Calculated properties

Compound	Symmetry	System	Functional	Remark	Result
YZn$_{3}$Sb$_{3}$	P6$_{3}$/mmc	-	DFT-PBEsol	-	formation energy per atom -0.28 eV per atom
CaFe$_{2}$Si$_{2}$	I4/mmm	+2% axial strain in the [100] direction	DFT-r2SCAN	-	lowest optical-branch frequency at the BZ center (negative for an imaginary mode) 160.4 1/cm
Ti$_{6}$Mn$_{3}$TlIn$_{2}$	Cmmm	-	rSCAN	doubtful: it includes the strain energy of another functional's geometry	ΔH$_{mix}$ relative to Ti$_{2}$MnIn (P4/mmm) and Ti$_{2}$MnTl (P4/mmm) 1.597 meV/atom
cristobalite-type aluminium phosphate	I$\bar{4}$	+1.5% axial strain in the [100] direction	DFT-PBEsol	-	lowest optical-branch frequency at the BZ center (negative for an imaginary mode) 104.1 1/cm
RbMg4As3	P4/mmm	-	r2SCAN+D4	-	directional harmonic mean hole mass ⟨1/m$_{h}$*⟩⁻¹ 0.748 mₑ
Mg$_{6}$ZnSe$_{3}$Te$_{4}$	R3m	-	DFT-HSE06	-	calculated minimum direct energy gap 2.569 eV
PdAuCu$_{2}$	R3m	-	EAM (force field)	-	C$_{44}$ 32.57 GPa; Poisson's ratio from the Hill-averaged bulk and shear moduli 0.397; longitudinal sound velocity v$_{l}$ (polycrystalline) 3.942 km s⁻¹; transverse sound velocity v$_{t}$ of the polycrystalline aggregate 1.627 km s⁻¹; θ$_{D}$ from the mean sound velocity 226.5 K
In$_{4}$As$_{2}$NP	Cm	at 0.5 GPa	DFT-PBEsol	-	volume 23.6 Å³ per atom
TiPd$_{5}$Sb	P4/mmm	-	WC	-	electronic DOS in a window of about ±0.2 eV centered on the Fermi energy 0.498 states/eV per atom
Be$_{2}$TeO	Cm	-	DFT-r2SCAN	-	average distance d$_{avg}$ from O to the 4 nearest atoms 1.739 Å; average distance d$_{avg}$ from Te to the 4 nearest atoms 2.492 Å
Ba$_{2}$CaSnTe$_{4}$	P2/m	-	rSCAN	doubtful	directional harmonic mean hole mass ⟨1/m$_{h}$*⟩⁻¹ 0.635 mₑ
Sr$_{2}$BiSbO$_{6}$	C2/m	-	DFT-HSE06	-	average distance d$_{avg}$ from Sr to the 5 nearest atoms 2.573 Å
MgZn$_{3}$S$_{2}$Se$_{2}$	R3m	-	DFT-r2SCAN	without LO-TO splitting	highest phonon wavenumber at q = 0 (without LO–TO splitting) 333 1/cm
Cd4SnTe5	R-3m	-	MACE-MPA-0 (machine-learned potential)	without LO-TO splitting	highest phonon wavenumber at q = 0 (without LO–TO splitting) 121 1/cm
D022 vanadium trialuminide	I4/mmm	-	DFT-HSE06	-	calculated energy band gap 0.00 eV
Y$_{2}$PdSn$_{3}$	Cm	-	DFT-HSE06	doubtful: it includes the strain energy of another functional's geometry	formation energy per atom -0.81 eV per atom
KBa$_{2}$BiO$_{5}$	Immm	-3% biaxial (010) strain at constant perpendicular cell length	DFT-HSE06	-	calculated minimum direct energy gap 3.354 eV
ordered Mg$_{0.25}$Cd$_{0.75}$Te	R3m	-	DFT-PBEsol	-	lowest optical-branch frequency at the BZ center (negative for an imaginary mode) 23.29 1/cm
MgHg3Se4	Pm-3m	-	PET-OMat-S (machine-learned potential)	-	Hill-averaged shear modulus G$_{H}$ 23.90 GPa; aggregate Young's modulus Y (VRH) 62.93 GPa; highest phonon frequency at q = 0 for the cell used in the calculation 145.9 1/cm; Poisson's ratio from the Hill-averaged bulk and shear moduli 0.317; longitudinal sound velocity v$_{l}$ (polycrystalline) 3.289 km s⁻¹; transverse sound velocity v$_{t}$ of the polycrystalline aggregate 1.704 km s⁻¹
Ba$_{2}$SrAl$_{2}$MoO$_{9}$	P$\bar{3}$m1	-	DFT-PBEsol	-	transverse sound velocity v$_{t}$ of the polycrystalline aggregate 3.757 km s⁻¹; θ$_{D}$ from the mean sound velocity 546.0 K
ordered Zr$_{0.75}$Ti$_{0.25}$N	Pmm2	-	DFT-r2SCAN	-	bulk resistivity at room temperature 25.3 uOhm cm
Ti$_{3}$PtSe$_{8}$	P$\bar{3}$m1	-	HSE06+D3(BJ)	-	calculated energy band gap 0.00 eV
Rb$_{2}$NaAlF$_{6}$	Fm$\bar{3}$m	keeping the K$_{2}$NaAlF$_{6}$ lattice	DFT-PBEsol	-	effective mass of electrons 0.48 mₑ
CoAsO$_{4}$	C2/m	biaxially strained by +2.4% in the (100) plane	MACE-MPA-0+D3(BJ) (machine-learned potential)	-	strain energy per atom 13.94 meV/atom; mean biaxial stress (tension positive) 8.411 GPa